Calculated properties

InGaZnO4 (amorphous, low density, 5.53 g/cm³), O atom (bonded to 3 In and 1 Zn; 2.84 Å from the defect) at interstitial H (charge -1; as H on metal; nearest metals Zn at 1.7 Å, In at 1.9 Å, Zn at 2.9 Å, In at 2.9 Å and In at 3.4 Å) by r2SCAN (remark: such values missed their lab check; a learned potential made the glass; usually not the lowest form at this charge; the sign means little, as η is near 1) => ¹⁷O quadrupolar coupling constant C_Q 1.97 MHz, asymmetry parameter of the nuclear quadrupole interaction 0.99